Calculated properties

We ran transition-state theory on RPBE//r2SCAN+rVV10 on the etch step (*Si)GeH3 + HCl(g) → *SiH + GeH3Cl(g) (HCl breaking the last Ge-Si back bond) on Si(111), with one H on each top Si atom (1.15 nm² cell) (remark: r2SCAN+rVV10 missed its lab check on barriers) and found that its lg(r/s⁻¹) per free surface site at 25 °C, starting from the gas at a pressure of 1 Torr is -29.3, its lg(r/s⁻¹) per free surface site at 250 °C, starting from the gas at a pressure of 1 Torr is -15.7 and its lg(r/s⁻¹) per free surface site at 600 °C, starting from the gas at a pressure of 1 Torr is -8.3.

We ran transition-state theory on ωB97M-V//r2SCAN+rVV10 with a CCSD(T) cluster correction on the reaction AlCH3(g) + H* → AlH(CH3)* (insertion in a surface bond) at a surface Si atom on hydrogen-terminated 4H-SiC(0001) surface (0.98 nm² cell) (remark: not checked against measurements) and found that its log rate (base 10, s⁻¹ per free site) with the gas at 1 Torr as the initial state, at 1100 °C is 0.6, its log rate (base 10, s⁻¹ per free site) with the gas at 1 Torr as the initial state, at 1350 °C is 1.0 and its log rate (base 10, s⁻¹ per free site) with the gas at 1 Torr as the initial state, at 1600 °C is 1.3.

When the reaction O-SiH(NMe2)2* + H2O → O-SiH(NMe2)(OH)* + HNMe2 (co-reactant's ligand exchange; following O-H* + SiH(NMe2)3 → O-SiH(NMe2)2* + HNMe2; the grafted Si is bonded to one O of the surface) on amorphous SiO<sub>2</sub> surface bearing 4.1 OH groups per nm² (1.45 nm² cell) is calculated with transition-state theory on ωB97M-V//r2SCAN+rVV10 with a CCSD(T) cluster correction (remark: r2SCAN+rVV10 missed its lab check on barriers; a higher saddle may lie on the way; one patch of a glass that a learned potential made), the log rate (base 10, s⁻¹ per free site) with the gas at 1 Torr as the initial state, at 100 °C is 2.2, the log rate (base 10, s⁻¹ per free site) with the gas at 1 Torr as the initial state, at 200 °C is 2.4, the log rate (base 10, s⁻¹ per free site) with the gas at 1 Torr as the initial state, at 300 °C is 2.5, the log rate (base 10, s⁻¹ per free site) with the gas at 1 Torr as the initial state, at 400 °C is 2.6, the log10 of the rate constant in s⁻¹ from the adsorbed state at 100 °C is 7.2 and the log10 of the rate constant in s⁻¹ from the adsorbed state at 200 °C is 8.5.

We ran transition-state theory on rev-vdW-DF2//r2SCAN+rVV10 on the ligand transfer F* + SiCl2(CH3)2 → Cl* + SiFCl(CH3)2, which hands Cl to a top Zr atom (originally bonded to 6 F) on beta-ZrF<sub>4</sub> (100) (1.54 nm² cell) (remark: r2SCAN+rVV10 missed its lab check on barriers) and found that its lg(r/s⁻¹) per free surface site at 150 °C, starting from the gas at a pressure of 1 Torr is -4.7, its lg(r/s⁻¹) per free surface site at 250 °C, starting from the gas at a pressure of 1 Torr is -3.8, its lg(r/s⁻¹) per free surface site at 350 °C, starting from the gas at a pressure of 1 Torr is -3.2, its log10 of the rate constant (s⁻¹) from the adsorbed state at 150 °C is 0.5, its log10 of the rate constant (s⁻¹) from the adsorbed state at 250 °C is 2.7 and its log10 of the rate constant (s⁻¹) from the adsorbed state at 350 °C is 4.2.

When the reaction SiH4(g) + Cl* → SiH3* + HCl(g) (exchange with a surface group; the two bonds swap partners) at a surface Ge atom on Cl-covered Ge(111) (1.25 nm² cell) is calculated with transition-state theory on r2SCAN+rVV10 (remark: not checked against measurements), the log rate (base 10, s⁻¹ per free site) with the gas at 1 Torr as the initial state, at 300 °C is -17.7, the log rate (base 10, s⁻¹ per free site) with the gas at 1 Torr as the initial state, at 400 °C is -14.6 and the log rate (base 10, s⁻¹ per free site) with the gas at 1 Torr as the initial state, at 500 °C is -12.4.

We ran transition-state theory on RPBE//r2SCAN+rVV10 on the etch step (*GeH)(*Si)2SiH + H2O(g) → (*Si)2SiH(OH) + *GeH2 (H2O breaking the Si-Ge dimer bond) on H-covered Si<sub>0.5</sub>Ge<sub>0.5</sub>(100) surface (2×1, 1 H on each dimer atom) (at the Si that starts bonded to H at 1.49, Si at 2.35, Si at 2.36 and Ge at 2.46 Å, whose 2.46 Å bond breaks, 1.22 nm² cell) (remark: r2SCAN+rVV10 missed its lab check on barriers; one random arrangement of the alloy) and found that its log10 of the rate of passage through the TS in s⁻¹ per free site from the gas-phase reactant at 1 Torr and 25 °C is -19.7, its log10 of the rate of passage through the TS in s⁻¹ per free site from the gas-phase reactant at 1 Torr and 250 °C is -10.0 and its log10 of the rate of passage through the TS in s⁻¹ per free site from the gas-phase reactant at 1 Torr and 600 °C is -4.8.

We ran transition-state theory on r2SCAN+rVV10 on the etch step ClF3(g) → ClF2 (near the surface, with no covalent bond to it) + F (on 1 C), where the ClF2 is held as an anion (ClF3 breaking its Cl-F bond) on free sheet of graphene (1.30 nm² cell) (remark: not checked against measurements) and found that its lg(r/s⁻¹) per free surface site at 25 °C, starting from the gas at a pressure of 1 Torr is 4.5, its lg(r/s⁻¹) per free surface site at 250 °C, starting from the gas at a pressure of 1 Torr is 3.9, its lg(r/s⁻¹) per free surface site at 600 °C, starting from the gas at a pressure of 1 Torr is 3.8, its log10 k<sub>forward</sub> (s⁻¹) from the initial state, 25 °C is 7.9, its log10 k<sub>forward</sub> (s⁻¹) from the initial state, 250 °C is 10.0 and its log10 k<sub>forward</sub> (s⁻¹) from the initial state, 600 °C is 11.1.

We ran transition-state theory on RPBE//r2SCAN+rVV10 on the etch step CH3F(g) → CH3 (on 1 O) + F (on 2 Sr) (CH3F breaking its C-F bond) on SrO termination of the clean tetragonal SrTiO<sub>3</sub>(001) surface (1.21 nm² cell) (remark: not checked against measurements) and found that its lg(r/s⁻¹) per free surface site at 25 °C, starting from the gas at a pressure of 1 Torr is -29.1, its lg(r/s⁻¹) per free surface site at 250 °C, starting from the gas at a pressure of 1 Torr is -15.6 and its lg(r/s⁻¹) per free surface site at 600 °C, starting from the gas at a pressure of 1 Torr is -8.2.